Calculated properties

At the r²SCAN+rVV10 level, TlTbSe2 (space group R-3m) shows a maximum phonon frequency of 199 1/cm, an ωLO,max at Γ of 199 1/cm, a DOS-weighted average phonon frequency ωav of 102 1/cm, a Debye temperature θD from the average phonon frequency of 195 K, a widest gap in the phonon density of states of 6 1/cm and a vibrational zero-point energy of 18.9 meV per atom.